Calculations on the gas-phase ion-pair formation e⁻ + ZnEt(vinyl) → ZnEt⁺ + C2H3⁻ + e⁻ with PBE0-D3(BJ)//ωB97X-D3(BJ) (remark: not checked against measurements) yield a thermochemical threshold energy at 0 K of 9.72 eV.
Calculations on gaseous LaI(OH) (name: hydroxoiodolanthanum) with ωB97M-V//ωB97X-D3(BJ) (remark: not checked against measurements) yield an adiabatic ionization energy of 5.40 eV.
Calculations on Al on Hf's site in a stack of amorphous HfO2 and amorphous SiO2 between TiN(001) electrodes with 1.7 more O per nm² (11.1 Å from the electrode's outer plane at interface 1 (with the amorphous HfO2) and 1.1 Å from the boundary between the oxides, in the amorphous HfO2, at a site bonded to 6 O, 8.6×10¹³ per cm²) with HSE06 (remark: one site in one model; includes a wider rearrangement of the stack; a lone defect's would differ; a hybrid's energy for a metal is a doubtful reference; not checked against measurements) yield a formation energy at the electrode's Fermi level (against fcc Al and hcp Hf) of 0.40 eV.
Calculations on one Ta atom on free-standing monolayer 1H-MoS2 with Re in place of one Mo with r²SCAN+rVV10 (remark: this method missed its lab check; a lower state that displaces an atom of the sheet isn't counted) yield a binding energy (at its deepest site, against the free atom, positive if bound) of 6.08 eV, an energy relative to bulk Ta (at its deepest site) of 2.23 eV and an energy relative to an adatom on the pristine sheet (at its deepest site) of -2.96 eV.
With rev-vdW-DF2//r²SCAN+rVV10, we obtain for the etch step *NbO + *Cl → NbOCl(g) (the Nb is an adatom, and takes Cl from the terrace) on Nb(110) with 3.3×10¹⁴ Cl/cm² on its terrace (A = 1.23 nm² per surface cell) (remark: not checked against measurements) a reverse barrier (from the adsorbed products) of 0.23 eV.
Calculations on the reaction CoCp(CO)2 → C7H4CoO2* + H* (by C-H scission; CoCp(CO)2 = dicarbonyl(cyclopentadienyl)cobalt) on bare W(110) (1.13 nm² cell) with optB88-vdW//r²SCAN+rVV10 (remark: r2SCAN+rVV10 missed its lab check on barriers) yield a transition-state energy (relative to the separated reactants) of -3.23 eV.
With r²SCAN-D4//ωB97X-D3(BJ), we obtain for the gas-phase dissociative electron attachment e⁻ + PCl2(SMe) → PCl(SMe)⁻ + Cl (remark: not checked against measurements) a thermochemical threshold energy at 0 K of 1.59 eV.
Calculations on interstitial Na in 4H-SiC (space group P63mc) (4H polytype, charge +1) with PBEsol (remark: from a small supercell, whose images affect the defect strongly) yield a distance from Na to Si (the 4th to 6th nearest Si) of 2.46 Å and a stretching force constant between Na and Si (the 4th to 6th nearest Si) of 5.0 eV/Å².